Simulation summary

According to BEEF-vdW, a neutral Pd-on-Li antisite in LiPd2 (Fd-3m) (24-atom cell, Li-rich) (remark: doubtful) has a formation energy of 1.58 eV.

According to r²SCAN, neutral B_i in Co2AuSe4 (I41/amd) (28-atom cell, from the pure elements) has a formation energy of 1.57 eV.

According to HISS, a neutral Se vacancy (4-fold site) in a sheet of ScSe2 (36-atom cell) has an electron affinity of 3.99 eV.

At the PBEsol level, a thin film exposing the (100) face of PdCu3 (about 7 Å thick, with Cd for the outermost Cu) shows a density of states within about 0.2 eV of the Fermi level of 0.399 states/eV per atom.

At the r²SCAN level, the (010) surface of Sr3Ga4 (Immm) (9.4 Å film) shows a density of states within about 0.2 eV of the Fermi level of 0.703 states/eV per atom.

According to PBEsol, ordered BaSr0.25Ca0.75Bi (I-42m) has a volume of 38.5 Å³ per atom.

At the HSE06 level, neutral V_Hf (15-fold site) in Hf2RuSi2 (C2/m) (30-atom cell, from the pure elements) (remark: doubtful: it includes the strain energy of another functional's geometry) shows a formation energy of 4.41 eV.

According to HSE06, Ba2Mg3Ag (R-3m) has a density of states within about 0.4 eV of the Fermi level of 0.749 states/eV per atom.

At the r²SCAN level, ordered AlAs0.75Sb0.25 (I212121) shows a lattice constant a of 5.804 Å, a lattice constant b of 5.807 Å and a lattice constant c of 23.17 Å.

According to PBEsol, the (010) surface of ordered Sn0.5Ge0.25Si0.25 (Pm) (6.4 Å film, hydrogen-capped) has a theoretical band gap of 1.71 eV.

According to HISS, P4N6O (Pnnm) has a theoretical band gap of 6.93 eV.

At the r²SCAN level, Au_Ga in chalcopyrite CuGaS2 (12.5% Au) (remark: doubtful: the moment doesn't fit the electron count, so bands are partly filled on this k-mesh) shows a net spin moment of the cell of 0.593 μB and a largest spin moment on one atom of 0.046 μB.